compound & symmetry & case & method & remark & result \\
\hline
MgCdZn6S8 & P-42m & In substituting for Zn (site 1 of 3), 1 in 12 & hybrid DFT (HSE06) & - & calculated largest energy gap near the Fermi level 2.482 eV; calculated energy gap between occupied and unoccupied states 0.000 eV \\
(110) Sc$_2$InAlN$_4$ surface & No. 123 & 11.1 Å slab & r2SCAN+D3(BJ)-ATM & - & electron affinity χ 3.12 eV \\
MgIn$_2$SnO$_6$ & No. 146 & - & OFR2 & - & conduction-band effective mass 0.22 m_0 \\
Sn$_4$As$_3$S & No. 65 & neutral B in an interstitial position, supercell size: 32 atoms & DFT (r2SCAN) & - & density of electronic states g(E) within roughly 0.4 eV on either side of the Fermi level 0.350 states/eV per atom \\
HfTiSi & - & film, in (101) orientation,, thickness ≈ 10 Å, indices referred to the ordered cell, V substituted for the outermost Ti & DFT-PBEsol & - & mean nearest-neighbor separation 2.605 Å; separation of the outermost nuclei along the surface normal 8.565 Å; distance from a substituent to the closest unsubstituted atom of the slab 2.488 Å \\
ZrNi2Si2 & I4/mmm & Li substituting for Si, 1 in 10 & DFT (r2SCAN) & - & a 3.748 Å; c 9.645 Å; mean dopant-site bond length (CN = 5) 2.278 Å; volume change per atom -0.065 % \\
La2RuNi3Si4 & P-4m2 & Cu substituting for Ru, 1 in 4 & HSEsol & - & density of electronic states g(E) within roughly 0.4 eV on either side of the Fermi level 0.369 states/eV per atom \\
Ir3Co4 & P-1 & - & MACE-MPA-0 (machine-learned potential) & - & lowest zone-center optical phonon frequency (negative if imaginary) 85.18 cm-1 \\
(100) Tl$_2$ZnSiTe$_4$ surface & No. 121 & 4.2 Å slab & vdW-DF2 & - & electron affinity χ 4.70 eV \\
Hf$_2$AlN MAX phase & - & neutral N-on-Al antisite defect, pure-element reservoirs, 32-atom supercell & SevenNet-0 (machine-learned potential) & - & E$_f$ 0.76 eV \\
GeRhTe$_3$ & - & neutral Rh monovacancy in a sheet, pure-element reservoirs, 30-atom supercell & PET-OMat-S (machine-learned potential) & - & E$_f$ 2.68 eV \\
V8Rh & I4/mmm & Ti substituting for V (next to 8 V), 1 in 24 & r2SCAN+rVV10 & - & density of electronic states g(E) within roughly 0.4 eV on either side of the Fermi level 1.115 states/eV per atom \\
BaCuGe$_3$ & - & film, in (100) orientation,, thickness ≈ 9 Å, indices referred to the ordered cell, Au substituted for the outermost Cu & DFT (r2SCAN) & - & calculated band-gap energy 0.00 eV \\
RbMgCrBr$_6$ & - & film, in (11$\bar{2}$0) orientation,, about 10 Å thick, with chlorine in place of the outermost bromine & DFT-PBEsol & - & mean nearest-neighbor separation 2.514 Å; separation of the outermost nuclei along the surface normal 9.720 Å; distance from a substituent to the closest unsubstituted atom of the slab 2.295 Å \\
SbTeCl & - & neutral Sb monovacancy in a sheet, supercell size: 36 atoms & DFT (LDA) & doubtful & electron affinity χ 5.35 eV \\
Tl2WBr6 & I4/m & (101) surface, 17.6 Å film & DFT-PBEsol & - & density of electronic states g(E) within roughly 0.2 eV on either side of the Fermi level 1.108 states/eV per atom \\
(100) CoPt$_2$Ni surface & No. 139 & 9.4 Å slab & MVS & - & density of electronic states g(E) within roughly 0.2 eV on either side of the Fermi level 1.195 states/eV per atom; spin polarisation near the Fermi level -80.04 %; maximum local spin moment 2.320 Bohr magnetons \\
half-Heusler VCoGe & - & neutral vanadium-on-Co antisite defect, supercell size: 24 atoms & DD-r2SCANH & - & calculated largest energy gap near the Fermi level 0.456 eV; calculated energy gap between occupied and unoccupied states 0.456 eV \\
Sc5Ru4Au & P4/mmm & (110) surface, 4.5 Å film & hybrid DFT (HSE06) & - & calculated band-gap energy 0.00 eV \\
Ba$_3$ZnInGe$_2$ & No. 15 & - & PET-MAD-S 1.6 (machine-learned potential) & - & volume per atom 32.6 Å³/atom \\
(001) Hf$_2$CrN$_3$ surface & No. 139 & 19.7 Å slab & HSEsol & - & maximum local spin moment 3.037 Bohr magnetons \\
Sc3Cu3SiGe2 & P31m & Pt substituting for Cu, 1 in 9 & hybrid DFT (HSE06) & - & substitutional energy -1.46 eV \\
fluorite-type PtSn$_2$ & - & Nb replacing Sn, 1 out of 16 & hybrid DFT (HSE06) & - & density of electronic states g(E) within roughly 0.4 eV on either side of the Fermi level 0.305 states/eV per atom \\
Li3NbO4 & I-43m & Hf substituting for Nb, 1 in 4 & revTPSS & doubtful: it includes the strain energy of another functional's geometry & substitutional energy 0.09 eV \\